{"compound": "thortveitite-type In2Ge2O7", "method": "DFT-LDA", "ΔH_f [eV atom⁻¹]": -1.9}
{"compound": "Tl2LiNa2Br5", "space_group": "C2/m", "method": "PET-MAD-S 1.6 (machine-learned potential)", "ΔH_f [eV atom⁻¹]": -1.5}